Simulation summary

We ran r²SCAN on the Hf_{La} defect in perovskite NiLaO3 [R-3c] (1 in 8) and found that its DOS within ~0.4 eV of E_F is 0.119 states/eV per atom, its electron spin polarization in an energy window around E_F is 96.04 %, its total magnetic moment per cell is 9 μ_B and its maximum local spin moment is 1.323 μ_B.
When the (0001) surface plane of Rh-In compound Rh2In3 [P-3m1] (16.4 Å film) is calculated with GGA-PBEsol, the surface energy per unit area is 1.1 J/m2.